formula & symmetry & method & harmonic average of the effective mass of holes over crystal directions [m_0] \\
\hline
SiBr3At & Pmn21 & r²SCAN+D3(BJ) & 1.428 \\